Computed values

ZnMgC2N4 (I2_12_12_1, orthorhombic) / M06-2X / calculated energy band gap: 7.17 eV